| Compound | Case | Functional | Result |
|---|---|---|---|
| GeP | sheet, two layers, parallel, P over Ge | HSE06+D3 | calculated smallest direct gap 2.531 eV; binding energy of the two layers 0.213 J/m² |
| Pb$_2$Bi$_2$S$_5$ | ultrathin sheet | DFT (r2SCAN) | calculated smallest direct gap 1.221 eV |